Formula, Space group, Theory, Result
NaFeO2, Pna21, DFT-HSE06, calculated band gap 4.66 eV
Zr₂Ni₂Cu, Immm, DFT-r2SCAN, formation energy -0.35 eV per atom